DFT results

Crystal  Symmetry  Method  Average volume per atom [A^3/atom]
ordered In0.75Al0.25N  Pm  GFN1-xTB (tight binding)  16.1
ScCu2GaO4  P-3m1  MACE-MPA-0 (machine-learned potential)  12.4